Simulation summary

compound, space group, case, method, remark, binding energy (positive if they attract) (Ti_Hf(0) + v_Hf(-2) → Ti_Hf–v_Hf(-2)) [eV]
polar orthorhombic HfO2, Pca21, V_Hf–Ti_Hf complex, HSE06 hybrid DFT, Ti_Hf–v_Hf can rearrange into a lower defect; v_Hf can rearrange into a lower defect, 0.51